one yttrium atom on free-standing monolayer 1H-TaS2 with oxygen in place of one sulfur of the upper face, at the transition state for passing through; rev-vdW-DF2; height above the mid-plane of the sheet: -0.86 angstrom; Y Bader charge: 1.85 e; atomic moment of yttrium by Hirshfeld analysis: 0.00 μ_B; total spin magnetic moment: 0 μ_B; r_min(Y–O): 2.29 angstrom; r_min(Y–S): 2.48 angstrom
one antimony atom on free-standing monolayer 1H-WSe2 with oxygen in place of one selenium of the upper face, where it lands from below; r2SCAN+rVV10 (remark: this method missed its lab check); height above the mid-plane of the sheet: -4.85 angstrom